First-principles data

crystal; system; method; remark; site-to-site jump distance across the barrier [Å]; maximum displacement of any glass atom between the initial and final states of the hop [Å]; Em of that single hop from its higher-energy site (coarser settings) [eV]; ΔE‡ for that one hop from the deeper to the shallower site (coarser settings) [eV]
amorphous Nb2O5; one N2 molecule, at one cell's bottleneck, in a ring of 7 Nb and 7 O atoms, centred 2 Å from the nearest atom of the undisturbed glass, closest contact N to O 2.38 Å; r2SCAN+rVV10; "a learned potential made the glass; bonds of the glass change; a lower path may be missing"; 1.9; 1.9; 0.18; 1.90
amorphous SiOCN with 11% H (modelled as Si40O40N18C10H14); one triplet O2 molecule, at one cell's bottleneck, in a ring of 12 Si, 5 C, 4 N and 3 O atoms, centred 1.34 Å from the nearest atom of the undisturbed glass, closest contact O to H 2.14 Å; r2SCAN+rVV10; "the glass is a bond-switching model; the search can miss sites where the gas takes an electron or reacts; the barrier is only a lower bound for its path"; 2.6; 1.1; 0.00; 0.60
As₂Se₃ in the amorphous state; one NO molecule, at the bottleneck of one simulation cell, centered 1.83 Å from the nearest atom of the unperturbed glass, shortest guest–host contact N···Se 2.56 Å; r2SCAN+rVV10; "a learned potential made the glass; the search can miss sites where the gas takes an electron or reacts; a lower path may be missing"; 5.2; 0.5; 0.19; 0.67